Calculated properties

1. SrBa2B2O6 (C2/m), neutral Sr antisite on the Ba site, 33-atom supercell, elemental reference states: PBEsol defect formation energy 0.14 eV
2. Zn3Se2Te (P3m1), neutral Se-on-Te antisite, 24-atom cell, from the pure elements: MACE-MPA-0 (machine-learned potential) defect formation energy -0.52 eV
3. intermetallic Fe2CoNi (Cm), neutral Fe antisite on the Ni site, 36-atom supercell, elemental reference states: optPBE-vdW (remark: doubtful: it includes the strain energy of another functional's geometry) defect formation energy -0.03 eV
4. intermetallic Ni3InSn5 (P6/mmm), neutral interstitial N, 27-atom supercell, elemental reference states: MACE-MPA-0 (machine-learned potential) defect formation energy 1.60 eV
5. sodium actinium iron hydride (NaAcFeH6) (P3m1), neutral missing Na atom, 54-atom supercell, elemental reference states: PBEsol defect formation energy 1.43 eV
6. Hf5Ge3N (P6_3/mcm), neutral interstitial C, 36-atom supercell, elemental reference states: r2SCAN defect formation energy 1.83 eV
7. ordered In0.75Ga0.25Te (Pmmm), neutral native Te interstitial, 32-atom supercell, elemental reference states: LDA (remark: doubtful: it includes the strain energy of another functional's geometry) defect formation energy 1.85 eV
8. La2VIr4Si3 (P-4m2), neutral Ir interstitial, 30-atom cell, from the pure elements: PBEsol defect formation energy 2.74 eV
9. Ti2PBi (P6_3/mmc), neutral P antisite on the Bi site, 32-atom supercell, elemental reference states: HSE06 (remark: doubtful: it includes the strain energy of another functional's geometry) defect formation energy -0.80 eV
10. sodium iridium fluoride (Na2IrF6) (P-31m), neutral missing Na atom, 27-atom supercell, elemental reference states: HSE06 (remark: doubtful: it includes the strain energy of another functional's geometry) defect formation energy 4.75 eV
11. titanium tungsten niobium oxide (TiW2NbO8) (Pmmm), neutral missing W atom (site 1 of 2), 36-atom supercell, elemental reference states: PBEsol (remark: doubtful: the cell isn't fully relaxed) defect formation energy 0.46 eV
12. YScInAl (P4mm), neutral Sc vacancy, 32-atom cell, from the pure elements: PBEsol defect formation energy 1.27 eV